Q: What does r²SCAN+SOC give for LaYFe2CSi2 (Cm) (+2.4% uniaxial strain along [010])?
A: The density of states N(E) averaged over approximately E$_F$ ± 0.2 eV is 0.440 states/eV per atom.

Q: What does PET-OMat-S (machine-learned potential) give for HfPSe (#71)?
A: The Voigt–Reuss–Hill shear modulus is 62.81 GPa, the Hill Young's modulus E$_H$ is 157.1 GPa, the Poisson's ratio (Voigt–Reuss–Hill average) is 0.250, the polycrystalline P-wave velocity is 4.747 km/s, the v$_t$ (polycrystal) is 2.740 km/s and the Debye temperature (elastic) is 338.9 K.

Task: estimate the MACE-MPA-0 (machine-learned potential) result for Sc$_3$O$_4$Br (#123) (remark: doubtful: the cell is unstable against strain in DFT).
Answer: elastic stiffness coefficient c$_{11}$ 217.2 GPa, elastic stiffness coefficient c$_{12}$ 78.65 GPa, elastic stiffness coefficient c$_{13}$ -0.74 GPa, elastic stiffness coefficient c$_{33}$ 86.73 GPa and elastic stiffness coefficient c$_{44}$ -18.79 GPa

Task: estimate the r2SCAN result for In$_2$SnS (indium tin sulfide) (#31) (at the lattice parameters of In$_2$SnSe).
Answer: average nearest-neighbor distance 2.715 Å and average nearest-neighbor distance at the 4-coordinate S site 2.743 Å

Task: estimate the BEEF-vdW result for GaAl$_6$P$_4$As$_3$ (#160).
Answer: hole effective mass (harmonic mean over directions) 0.355 mₑ

Q: What does HSE06 give for In$_2$AgSb (indium silver antimonide) (#123) (remark: without LO-TO splitting)?
A: The maximum zone-center phonon frequency (no LO-TO splitting) is 105 cm⁻¹.

Task: estimate the HSE06 result for MoAl2 (P6422).
Answer: lowest Γ-point phonon frequency excluding acoustic modes (imaginary reported as negative) -159.7 cm⁻¹

Task: estimate the r²SCAN+rVV10 result for VBSe (R-3m) (on the lattice of NbBSe).
Answer: average nearest-neighbor distance 2.235 Å and average nearest-neighbor distance at the 9-coordinate V site 2.399 Å

Task: estimate the r2SCAN result for Cs$_2$HfF$_4$Cl$_2$ (#12).
Answer: Voigt–Reuss–Hill shear modulus 5.46 GPa, Hill Young's modulus E$_H$ 14.66 GPa, Poisson's ratio (Voigt–Reuss–Hill average) 0.341, polycrystalline P-wave velocity 2.280 km/s and v$_t$ (polycrystal) 1.119 km/s

Q: What does WC give for MnMoP$_2$ (manganese molybdenum phosphide) (#194) (remark: doubtful: it includes the strain energy of another functional's geometry)?
A: The enthalpy of formation is -0.7 eV atom⁻¹.

Task: estimate the HSE06+D3(BJ) result for C$_2$N$_2$S$_2$Se (#62) (under 1 GPa pressure).
Answer: electron effective mass 0.73 mₑ

Task: estimate the PBEsol+U result for the Gd-Ag-Zn compound Gd$_2$AgZn (#123) (-1% (001) biaxial strain).
Answer: density of states N(E) averaged over approximately E$_F$ ± 0.2 eV 0.726 states/eV per atom, Fermi velocity averaged over the Fermi surface 3.479 10⁵ m/s, spin polarization around the Fermi energy 27.84 % and maximum atom-resolved spin moment 7.028 μ_B

Q: What does r2SCAN give for the W-Co-Pt-Ni compound W$_2$CoPtNi$_2$ (#99)?
A: The enthalpy of formation is 0.1 eV atom⁻¹.

Task: estimate the PBEsol+DMFT result for the Fe-Pt-Pd-Ni compound Fe$_5$PtPd$_3$Ni (#99).
Answer: largest lasting magnetic moment of any d shell in the paramagnetic regime 2.684 μ_B and largest equal-time local magnetic moment of any d shell 2.858 μ_B

Task: estimate the r2SCAN result for CuMoSe4 (P1) (P1 order with 67% unlike pairs) (remark: doubtful: a label or description may not fit the structure that was computed).
Answer: density of states N(E) averaged over approximately E$_F$ ± 0.4 eV 0.530 states/eV per atom and total energy minus that of the P-1 configuration in which 0% of pairs are unlike 52.04 meV atom⁻¹

Task: estimate the r²SCAN+D3(BJ) result for IFCl2 (P-1).
Answer: volume 26 Å³/atom